First-principles data

1. YPd4Au3 (Pmma), Fe substituting for Pd (site 1 of 2), 1 in 16: PBEsol density of states within about 0.4 eV of the Fermi level 0.452 states/eV per atom, spin polarisation near the Fermi level -25.58 %, net spin moment of the cell 3.225 μB, largest spin moment on one atom 3.078 μB
2. (010)-oriented BiTeS surface (C2/m, #12), t_film = 6.4 Å: HSE06 calculated band gap 0.0 eV
3. Ti3Ir2Sn3 (P-62m, #189), Sc on the Ti site, 1 out of 9: MACE-MPA-0 (machine-learned potential) substitution energy -0.6 eV
4. V3S4 (P63/m, #176), Br on the S site (4-fold site), 12.5% Br doping: PBEsol+DMFT largest lasting moment of a d shell in the paramagnet 0.441 μB, largest instantaneous moment of a d shell 1.886 μB
5. NbV2Cr21 (C2/m): PBEsol formation energy 0.0 eV per atom
6. La5Y3S8 (R-3m, #166), P on the S site (next to 3 La and 3 Y), 6.25% P doping: r2SCAN lattice constant a 8.106 Å, lattice constant c 20.19 Å, mean distance from the doped site to its 6 nearest neighbours 2.855 Å, change in volume per atom 0.460 %
7. (10-10)-oriented FrRb2Br3 surface (P-3m1, #164), t_film = 4.3 Å: PBEsol surface energy 0.2 J/m²
8. (100)-oriented Mn2Fe5Co surface (I4mm, #107), t_film = 5.9 Å: PBEsol surface energy 3.0 J/m²